Simulation summary

monoclinic HfO2 in P21/c, N on O's site next to Y on Hf's site, charge +3, spin 1/2, on the O site with 3 Hf at a mean 2.08 Å, about C1 symmetry, nucleus: Hf with 7 O at 2.02 to 2.26 Å and 1 N at 2.58 Å, 2.58 Å from the atom with the most spin
functional: r2SCAN on HSE06 geometries
Voronoi spin population of the atom: 0.002 electrons